Computed values

SiO2 film on the Si(001) substrate, Si atom (bonded to 3 O at 1.62 to 1.65 Å and 1 C at 1.83 Å; bonded to the added C; 3.2 Å into the amorphous SiO2 from the interface) at a Si dangling bond (backed by three O) with added CH3 (charge 0; 2.8 Å into the amorphous SiO2 from the interface) in a stack by PBEsol ΔSCF on HSE06 geometries (remark: atoms' shifts narrowly missed their lab check; one small model of the interface; the frozen core made Si's shifts 12% too large in test molecules) => Si 2p core-level shift relative to the same atom in the defect-free structure -0.28 eV, ΔE_B^initial(Si 2p) vs. the same atom without the defect -0.19 eV, final-state component of the Si 2p CLS vs. the same atom in the defect-free cell -0.09 eV